Simulation summary

1. W2Mo2GeSi7 (P4mm): rev-vdW-DF2 volume 13.9 Å³/atom